First-principles data

pristine AlN (10-10) facet, surface N atom (bonded to 3 Al, and to C of the adsorbate; 0.3 Å below the adsorbate-free surface's top heavy atom) beside intact adsorbed CO2, coverage 1.08 × 10¹⁴ cm⁻² / r²SCAN+rVV10 / d_min(N–Al) 1.88 angstrom / largest bonded N–Al distance 1.90 angstrom / N–C bond length to the adsorbate 1.38 angstrom